compound & symmetry & theory & calculated difference between the direct and fundamental band gaps (GLLB-SC) [eV] \\
\hline
NaCl-type SrSe & - & GLLB-SC & 0.53 \\
defect chalcopyrite CdIn$_2$Te$_4$ & I-4, tetragonal & GLLB-SC & 0.00 \\
LiTlBa$_2$Mg$_4$W$_2$O$_8$(PO$_4$)$_4$ & C2, monoclinic & GLLB-SC & 0.03 \\
LiIn5Se4S4 & F-43m & GLLB-SC & 0.10 \\